DFT results

DFT-LDA predicts that a 2D form of TaS2 (bilayer, one layer rotated by 180°, S directly above S) has a work function Φ of 6.2 eV.